DFT results

1. SiH4 adsorption on OH- and H-covered Si(100)-2×1, one OH and one H per dimer, all OH on the same side of the row, intact molecule, surface coverage 0.85 nm^-2: rev-vdW-DF2//r2SCAN+rVV10 (remark: not checked against measurements) E_slab+ads − E_slab − E_ads,free -0.25 eV
2. SiBr3Cl(ads) on the mixed Mo–Si termination of tetragonal MoSi2(110): optB88-vdW//rev-vdW-DF2 (remark: the same calculation in rev-vdW-DF2 missed its lab check) chemisorption or physisorption energy (negative if bound) -2.51 eV, formation energy w.r.t. HCl(g) + SiH4(g) + HBr(g) + H2(g) -5.63 eV